WMoSTe$_{3}$ (Pmc2$_{1}$) by rev-vdW-DF2 (remark: doubtful) => harmonic average of the effective mass of holes over crystal directions 1.651 m_0
elpasolite Rb$_{2}$KVF$_{6}$, -2.4% uniaxial deformation along [111] by PBE => average DOS within approximately ±0.2 eV of the Fermi level 0.751 states/eV per atom, near-E$_{F}$ spin polarization 100 %, max. atomic spin moment m$_{s}$ 1.831 μ_B, E(ε) − E(0) 0.733 meV atom⁻¹, uniaxial stress (+ tensile, − compressive) -0.675 GPa
Hf$_{3}$ZrO$_{8}$ (hafnium zirconium oxide) (P1), [010]–[001] shear strain: +4.5% by HSE06@PBE => theoretical lowest direct bandgap 5.904 eV
TaWMo2P4 (Pmm2), +1.6% biaxial strain in the (001) plane by RPBE => average DOS within approximately ±0.2 eV of the Fermi level 0.402 states/eV per atom, E(ε) − E(0) 10.06 meV atom⁻¹, avg. in-plane stress (+ = tension) 6.485 GPa
La$_{3}$AgGeS$_{7}$ (P6$_{3}$) by SCAN => theoretical E$_{gap}$ 2.30 eV; vs experiment: band gap 2.5 eV (hexagonal)
Zn$_{2}$SSe (Ima2) by PBE => total-energy difference E − E(ordered R3m) -1.238 meV atom⁻¹
potassium aurate (Cmcm), +2% uniaxial deformation along [001] by PBE+D3 (remark: doubtful) => harmonic average of the effective mass of holes over crystal directions 2.197 m_0
W$_{3}$AlC$_{2}$ (tungsten aluminum carbide) (P6$_{3}$/mmc), -2.4% strain along the [0001] axis, no transverse cell relaxation by PBEsol => average DOS within approximately ±0.4 eV of the Fermi level 0.628 states/eV per atom, E(ε) − E(0) 9.276 meV atom⁻¹, uniaxial stress (+ tensile, − compressive) -10.29 GPa
Ga$_{4}$N$_{3}$P (P3m1), (10-10)-plane biaxial strain: -1.5% by PET-OMat-S (machine-learned potential) => E(ε) − E(0) 5.027 meV atom⁻¹, avg. in-plane stress (+ = tension) -4.037 GPa
V$_{2}$CN (P4/mmm), (110)-plane biaxial strain: -0.8% by PBE (remark: without LO-TO splitting) => maximum zone-center phonon frequency (no LO-TO splitting) 616 cm⁻¹
TiNb3Al2C2 (P3m1), -1.2% biaxial strain in the (0001) plane by PBEsol (remark: doubtful) => E(ε) − E(0) 4.679 meV atom⁻¹
CrW2CN2 (Imm2) by MACE-MPA-0 (machine-learned potential) (remark: not the ground state) => E$_{form}$ -0.12 eV atom⁻¹